PBEsol run on Y2InN3 (P-3m1, trigonal) finished: average electron effective mass = 0.28 m₀
PET-OMat-S+D3(BJ) (machine-learned potential) run on ordered W0.75Mo0.25S2 (Imm2, orthorhombic), biaxially strained by -2% in the (010) plane finished: strain energy = 12.11 meV/atom, average in-plane stress (tensile positive) = -5.704 GPa
PBEsol run on Cs2Ag2Br3Cl3 (Fmm2) finished: volume per atom = 28.8 Å³/atom
LDA run on Ge4Sn (I-4m2) finished: volume per atom = 24.0 Å³/atom